Ru(EtCp)2 adsorbed on bare Ti(0001), coverage 0.84 per nm², intact | vdW-DF2 (remark: partly dissociated, with a bond stretched by over 18%; at best metastable, as a reacted form is lower in r2SCAN+rVV10) | shortest bond from adsorbate Ru to surface Ti 2.64 Å
RuCp2 adsorbed on TiN(111), with a full layer of O in the places of the next N, coverage 1.08 per nm², intact | vdW-DF2 (remark: an idealized termination; a bond of the surface opens) | shortest bond from adsorbate Ru to surface Ti 2.92 Å